| Compound | Symmetry | System | Functional | Result |
|---|---|---|---|---|
| V3O5(OH) | Cm, monoclinic | double counting: fixed, kelvin: 600 | PBEsol+DMFT at 600 K with a fixed double counting, paramagnetic | band gap of the paramagnetic state from DMFT 0.0 eV; DMFT quasiparticle mass enhancement m*/m_b 2.4; γ_DMFT per f.u. 71.3 mJ/(mol K²); maximum single-axis long-lived local moment of the paramagnetic phase from DMFT 1.1 μ_B; largest equal-time local moment ⟨m_z²⟩^(1/2) from dynamical mean-field theory (DMFT) 1.77 μ_B |
| CoRuP | Pnma | double counting: fixed, kelvin: 600 | PBEsol+DMFT at 600 K with a fixed double counting, paramagnetic | band gap of the paramagnetic state from DMFT 0.0 eV; DMFT quasiparticle mass enhancement m*/m_b 1.4; γ_DMFT per f.u. 13.7 mJ/(mol K²); maximum single-axis long-lived local moment of the paramagnetic phase from DMFT 0.3 μ_B; largest equal-time local moment ⟨m_z²⟩^(1/2) from dynamical mean-field theory (DMFT) 1.50 μ_B |
| LaMn2B2 | I4/mmm | double counting: fixed, kelvin: 600 | PBEsol+DMFT at 600 K with a fixed double counting, paramagnetic | band gap of the paramagnetic state from DMFT 0.0 eV; DMFT quasiparticle mass enhancement m*/m_b 2.4; γ_DMFT per f.u. 36.9 mJ/(mol K²); maximum single-axis long-lived local moment of the paramagnetic phase from DMFT 1.2 μ_B; largest equal-time local moment ⟨m_z²⟩^(1/2) from dynamical mean-field theory (DMFT) 2.29 μ_B |
| Y2MnCo3 | R-3m, rhombohedral | double counting: fixed, kelvin: 600 | PBEsol+DMFT at 600 K with a fixed double counting, paramagnetic | band gap of the paramagnetic state from DMFT 0.0 eV; maximum single-axis long-lived local moment of the paramagnetic phase from DMFT 3.0 μ_B; largest equal-time local moment ⟨m_z²⟩^(1/2) from dynamical mean-field theory (DMFT) 3.31 μ_B |